First-principles data

Q: What does r²SCAN+rVV10 with HSE06 band edges give for P63/mmc MoS2(0001) on P212121 BaGeO3(001)?
A: The valence band offset of MoS₂ with respect to BaGeO₃ is 1.36 eV and the conduction band offset of MoS₂ with respect to BaGeO₃ is -2.70 eV.

Task: estimate the r²SCAN+rVV10 result for the Ag(111)/Na₂S(111) interface.
Answer: shortest film–substrate distance 2.75 Å and interface dipole 1.77 eV

Task: estimate the r²SCAN+rVV10 with HSE06 band edges result for MoSe₂(0001) deposited on ε-GaSe(0001).
Answer: valence band offset of MoSe₂ with respect to GaSe 0.151 eV and conduction band offset of MoSe₂ with respect to GaSe -0.228 eV

Q: What does r²SCAN+rVV10 give for the LaAlO₃(101̄4)–Sb(0001) interface?
A: The interfacial spacing d is 2.58 Å.

Q: What does r²SCAN+rVV10 with HSE06 band edges give for Li₂PdO₂(001) deposited on CdAs₂(110)?
A: The valence band offset of Li₂PdO₂ with respect to CdAs₂ is -1.03 eV and the conduction band offset of Li₂PdO₂ with respect to CdAs₂ is 1.31 eV.

Q: What does r²SCAN+rVV10 give for the SrTl(111)/Au(111) interface?
A: The work of separation is 1.97 J m⁻², the shortest film–substrate distance is 2.83 Å and the work function difference (SrTl minus Au) is -1.67 eV.

Task: estimate the r²SCAN+rVV10 result for the CaCl₂(110)/InGaSb₂(112) [zincblende (110)] interface.
Answer: work of separation 0.259 J m⁻², shortest film–substrate distance 2.72 Å and interface dipole 0.434 eV

Q: What does r²SCAN+rVV10 with HSE06 band edges give for GaSb(100) deposited on ZnAl₂Te₄(001), coincidence cell 2?
A: The valence band offset of GaSb with respect to ZnAl₂Te₄ is 1.58 eV and the conduction band offset of GaSb with respect to ZnAl₂Te₄ is -0.00198 eV.